[r2SCAN+rVV10] Cu(111) coating on LiNbO3(11−20) (lithium niobate structure) (remark: this method failed a lab check: a work of adhesion's change between two substrates): ideal work of separation = 0.810 J/m^2, work of adhesion W_ad (at most 2γ_metal) = 0.809 J/m^2, contact angle (CA) = 124 deg
[r2SCAN+rVV10] hexagonal Zr(10-10) on top of tetragonal Ba2OTe(001) (remark: this method failed a lab check: work of separation): ideal work of separation = 1.18 J/m^2
[r2SCAN] Te in Cu at 750 K: ΔG_seg at grain boundaries = -0.939 eV, E_seg at the most stable site = -1.24 eV, solute misfit volume = 13.4 Å^3
[r2SCAN+rVV10 with HSE06 band edges] tetragonal TaO2(110)/hexagonal Li3P(0001) interface, lattice match 3 (remark: this method failed a lab check: a barrier's change between two metals on one substrate): n-type Schottky barrier height = -0.194 eV, p-type Schottky barrier height = 1.48 eV
[r2SCAN+rVV10] Amm2 KNbO3(010) on I-42d CuInS2(110): ideal work of separation = 0.996 J/m^2, minimum atom–atom distance between film and substrate = 2.23 Å, interface dipole Δ = -0.731 eV
[HSE06 + spin-orbit coupling] GaP0.6875Sb0.3125/In0.3125Ga0.6875As heterojunction grown on In0.3125Ga0.6875As(001): band offset CBM(In0.3125Ga0.6875As) − CBM(GaP0.6875Sb0.3125) = -0.559 eV, band offset VBM(GaP0.6875Sb0.3125) − VBM(In0.3125Ga0.6875As) = 0.192 eV, computed band gap of GaP0.6875Sb0.3125 = 1.16 eV, computed band gap of In0.3125Ga0.6875As = 0.793 eV
[r2SCAN+rVV10] L12 VRh3(110) on top of tetragonal CuAlS2(110): minimum atom–atom distance between film and substrate = 2.33 Å, interface dipole Δ = -0.786 eV
[r2SCAN+rVV10] monoclinic NbTe2(20-1) on top of cubic CdTe(110) (remark: this method failed a lab check: work of separation): ideal work of separation = 0.214 J/m^2